Simulation summary

Crystal & Space group & System & Functional & Remark & Result \\
\hline
YPd2Si2 & - & (100) slab, approximately 8 Å thick, with Ni on the outermost Pd sites & DFT (r2SCAN) & - & calculated bandgap 0.00 eV \\
KCuTe & - & (11-20) slab, about 11 Å thick, orientation given in the ordered crystal's axes, with sodium in place of the outermost potassium & DFT (PBEsol) & - & calculated bandgap 1.22 eV \\
RuCo4Ni3(110) surface & Pmm2 & 4.1 Å thick & hybrid DFT (HSE06) & - & calculated bandgap 0.00 eV \\
Ni & R-3m & neutral hydrogen interstitial (H_i), calculated in a cell of 27 atoms & DFT (r2SCAN) & - & maximum host-atom displacement Δr_max 0.035 angstrom \\
Rb2PoBr6 & Fm-3m & - & TASK & - & average electron effective mass 0.62 m_e \\
Ca2RhAu3Ga4 & P-4m2 & neutral rhodium antisite on the gold site (Rh_Au) (4-fold site), calculated in a cell of 30 atoms & DFT (PBEsol) & - & DOS within ~0.4 eV of E_F 0.384 states/eV per atom \\
MnPbTeO6(11-20) surface & P312 & 7.7 Å thick & hybrid DFT (HSE06) & not the ground state & ionization energy 7.53 eV \\
Mg2Zn3STe4(11-20) surface & R3m & 6.4 Å thick & hybrid DFT (HSE06) & - & ionization energy 5.86 eV \\